First-principles data

[DFT-PBE] Mg2Hg3Zn3S8 (No. 156), +2% biaxial strain in the (0001) plane: volume = 24 Å³/atom
[PBE0@PBE] MgZnS10 (No. 12), on the lattice of MgCdS10: calculated smallest direct gap = 2.533 eV